Calculated properties

Within DFT (r2SCAN), tetragonal Th2CuAuAl6 in P4mm, tetragonal is found to have an abs(C_Q) for Au of 86.1 MHz and a highest zero-field quadrupole resonance frequency of the Au nuclei of 43.1 MHz. Within DFT (r2SCAN), Mn4CoIrSi2 in P-4m2 is found to have an A_U of 4.0. CuZn(110) in contact with α-silicon nitride-type Si3N4(10−10) was studied in r2SCAN+rVV10 with HSE06 band edges, where its E_c − E_F at the interface equals 3.76 eV. orthorhombic HfNi5 in Cmmm, orthorhombic was studied in r2SCAN + spin-orbit coupling, where its MAE density equals 0.074 MJ/m³ and its magnetocrystalline anisotropy (MCA) equals 0.0083 meV per magnetic atom.